First-principles data

compound	symmetry	functional	remark	alloy formation enthalpy from the P4/nmm parent compounds MgCoSn and MgIrSn [meV/atom]
Mg<sub>4</sub>Co<sub>3</sub>IrSn<sub>4</sub>	I-42m	LDA	doubtful: it includes the strain energy of another functional's geometry	4.805